First-principles data

[PBE+D3(BJ)] monoclinic Hf2ZrTiS8 (space group P2/m), 2D sheet, 3-layer: cleavage energy = 0.46 J/m2
[PET-MAD-S 1.6+D3(BJ) (machine-learned potential)] monoclinic ordered InSe0.75S0.25 (space group C2/m), 2D sheet, 2-layer: cleavage energy = 0.33 J/m2
[rev-vdW-DF2] orthorhombic SnSe (space group Pnma), 2D sheet, 4-layer (remark: doubtful): cleavage energy = 0.46 J/m2
[PBE+D3(BJ)] rhombohedral Sb2SeTe2 (space group R3m), 2D sheet, 3-layer: cleavage energy = 0.52 J/m2